DFT results

SCAN+rVV10 run on ordered LiBa₀.₅Sr₀.₅Sb in P-4m2, tetragonal finished: average volume per atom = 36 A^3/atom
DFT (PBEsol) run on L12 Ni3Co in Pm-3m finished: average volume per atom = 10 A^3/atom